DFT results

At the HISS level, the (100) surface of CoIn2 (space group Fddd) (7.7 Å film) (remark: doubtful: it includes the strain energy of another functional's geometry) shows a surface energy of -0.59 J/m2.
According to GGA-PBEsol, a neutral N monovacancy in Sc$_2$TiZnN (space group P4/mmm, #123) (vs. pure elements, 30 atoms/cell) has a defect formation energy of 5.03 eV.